Simulation summary

Cd3Zn2SeTe2S2 (Pm) | Stillinger-Weber (force field) | bulk modulus 62 GPa
rhombohedral SrAu3 (R-3m) | PET-OMat-S (machine-learned potential) | bulk modulus 56 GPa
ZrFe2OsB2 (Cmmm) | MACE-MPA-0 (machine-learned potential) | bulk modulus 243 GPa
tetragonal ordered CoPtNi2Si0.5Ge1.5 (I4mm) | PET-OMat-S (machine-learned potential) | bulk modulus 180 GPa
monoclinic Zr3FeCu (C2/m) | PBEsol | bulk modulus 116 GPa
orthorhombic Hf2TiMoN2 (Amm2) | PET-OMAD-S (machine-learned potential) | bulk modulus 217 GPa
Cd8SeSTe6 (Pm) | Stillinger-Weber (force field) | bulk modulus 46 GPa
Sc2C3N6 (R32) | PET-OMAD-S (machine-learned potential) | bulk modulus 92 GPa
Cd5SeTe4 (Imm2) | bond-order (force field) | bulk modulus 40 GPa
Mg2SiGeO6 (Cm) | PBEsol | bulk modulus 81 GPa
monoclinic Ca3Pd4Sn2 (C2/m) | PBEsol | bulk modulus 68 GPa
tetragonal Mo5B2As (I4/mcm) | PBEsol | bulk modulus 279 GPa